DFT results

crystal  symmetry  case  method  remark  result
Ni1 Pd1 Sn1 Ti1  F-43m  (110) facet, 6.6-Å-thick slab  LDA  -  electron work function 4.70 eV
Co6 Ni1 Pd2  C2/m  -  PBEsol  -  average DOS within approximately ±0.4 eV of the Fermi level 1.079 states/eV per atom; spin polarization around the Fermi energy -64.93 %; maximum site-projected spin moment 1.733 μB
TaNiB  Cmcm  -  r2SCAN  -  unit-cell parameter a 3.268 Å; length of lattice vector b 13.23 Å; c 3.055 Å; ρ 12.60 g/cm^3; mean NN distance 2.138 Å; minimum nearest-neighbour distance 1.791 Å
ZrSHBr  R3m  -  r2SCAN+D3(BJ)  -  hole effective mass (harmonic mean over directions) 1.041 mₑ
Cd4 Hg1 Se5 Te1 Zn1  Cm  -  r2SCAN  -  hole effective mass (harmonic mean over directions) 0.215 mₑ; mixing enthalpy with respect to Cm Cd4Zn2Se5Te and Cm Cd4Hg2Se5Te 4.898 meV per atom
Ag2 I4 Mn1  P-42m  Ga-on-Mn substitution, 1 of 4 replaced  r2SCAN+D3(BJ)  -  unit-cell parameter a 6.559 Å; c 5.866 Å; average of the 4 shortest interatomic distances from the doping site 2.849 Å; relative change in volume per atom -0.223 %
B20 PtAl  P213  Mg substituting for Al, 1 in 16  HLE17  -  average DOS within approximately ±0.4 eV of the Fermi level 0.271 states/eV per atom
Ag1 Al4 Cu2  R-3m  Hg-on-Al substitution (next to 12 Al), 1 of 16 replaced  AM05  -  average DOS within approximately ±0.4 eV of the Fermi level 0.282 states/eV per atom
Al3 As6 Ga5 Sb2  Pm  Te-on-Sb substitution (next to 1 Al and 3 Ga), 1 of 4 replaced  r2SCAN  -  substitutional energy 0.52 eV
Ni2 Rh1 Zn3  P4/mmm  (101) facet, 5.5-Å-thick slab  MACE-MPA-0 (machine-learned potential)  -  E_surf 1.75 J/m2
PtAuBi2  R-3m  (11-20) surface, 6.0 Å film  HLE17  -  theoretical band gap 0.00 eV
Ge7 Sb1 Si16  P-3m1  two solute atoms far from each other  r2SCAN+SOC  doubtful: it includes the strain energy of another functional's geometry  pair binding energy (negative = bound) 0.122 eV
Ir4 Ni1 Y5  P4/mmm  (110) facet, 4.7-Å-thick slab  GAM  -  electron work function 3.16 eV
Mg1 P2 Pd5 Y1  P4/mmm  neutral Pd vacancy (14-fold site), 36-atom cell, chemical potentials of the pure elements  PBEsol  -  formation energy E_f 1.92 eV
Co3 Ge4 Ni1 Zr4  I-42m  -  SevenNet-0 (machine-learned potential)  -  heat of formation -0.72 eV atom⁻¹
Sc2PbZrO6  Pmn21  F substituting for O (site 1 of 4), 1 in 24  PBE0  -  theoretical width of the largest electronic gap close to EF 2.873 eV; theoretical energy gap between occupied and unoccupied states 2.071 eV; total spin moment ms of the cell 1 μB; maximum site-projected spin moment 0.217 μB
Ca3 Mg7 Zn4  C2/m  In-on-Mg substitution (3-fold site), 1 of 21 replaced  HSE06  -  substitutional energy -0.55 eV
Al3 Cu4 Ir3  P2/m  (100) facet, 16.9-Å-thick slab  r2SCAN+SOC  -  theoretical band gap 0.00 eV
Ag1 Ba1 Ga3 Hg1  P63/mmc  -  PET-MAD-S 1.6 (machine-learned potential)  -  V/N 22.9 Å3/atom
Pb2 Sr1 Te3  C2/m  Sn-on-Pb substitution, 1 of 10 replaced  r2SCAN  -  theoretical width of the largest electronic gap close to EF 1.460 eV; theoretical energy gap between occupied and unoccupied states 1.460 eV
Ca3 Ir2 Zn3  Cmcm  -  PBEsol  -  Debye temperature derived from elastic moduli 226.5 K
As1 P3  R3m  neutral P vacancy (site 3 of 3), 64-atom supercell  HSE06+D3(BJ)  -  average DOS within approximately ±0.4 eV of the Fermi level 0.112 states/eV per atom
YLuNi8Cd2  P-4m2  -  BEEF-vdW  -  V/N 14.6 Å3/atom
Hg2 Mg1 Te5 Zn2  Cm  neutral antisite Zn on the Hg sublattice (site 1 of 2), 30-atom cell, chemical potentials of the pure elements  r2SCAN  -  formation energy E_f -0.78 eV
Na3POS3  Cmc21  neutral H interstitial, 32-atom cell, from the pure elements  PBEsol  -  formation energy E_f 1.65 eV
Cu1 Mg1 Sc1 Zn1  F-43m  (110) facet, 9.0-Å-thick slab  HSE06  doubtful  average DOS within approximately ±0.2 eV of the Fermi level 0.388 states/eV per atom
Ag1 Ge2 Sr2  C2/m  neutral Ag vacancy, 30-atom supercell  PBEsol  -  average DOS within approximately ±0.4 eV of the Fermi level 0.452 states/eV per atom
CaY2O2  I4/mmm  -  PBEsol  -  heat of formation -2.36 eV atom⁻¹
Pb2 S3 Se3 Sn4  P-3m1  -  BEEF-vdW  doubtful: it includes the strain energy of another functional's geometry  heat of formation -0.50 eV atom⁻¹
Pd2 Y1 Zn4  P42/mnm  (100) facet, 7.3-Å-thick slab  TASK  -  theoretical band gap 0.00 eV
Hg1 Ir2 O6  P-31m  neutral antisite Hg on the Ir sublattice, 27-atom supercell  PBEsol+SOC  -  average DOS within approximately ±0.4 eV of the Fermi level 0.644 states/eV per atom; total spin moment ms of the cell 0.006 μB; maximum site-projected spin moment 0.004 μB
Cu1 La3  Pnma  (100) facet, 3.5-Å-thick slab  r2SCAN  -  theoretical band gap 0.00 eV